{"formula": "Hf3Ni7Si4", "sg": "No. 12", "xc": "DFT-r2SCAN", "dNN(Ni–Si) [Å]": 2.27, "dNN(Hf–Ni) [Å]": 2.70, "dNN(Hf–Si) [Å]": 2.70}
{"formula": "CuSn4", "sg": "I4/mmm", "xc": "DFT-r2SCAN", "DOS at the Fermi level [per eV per atom]": 0.49}
{"formula": "Ta10Ge6B", "sg": "No. 162", "xc": "DFT-r2SCAN", "formation energy [eV atom⁻¹]": -0.5}
{"formula": "C22H30FeO4", "sg": "No. 2", "xc": "r²SCAN+rVV10", "EFG tensor eigenvalue Vzz for Fe [×10²¹ V/m²]": 12.3, "EFG asymmetry parameter η at the Fe site": 0.02}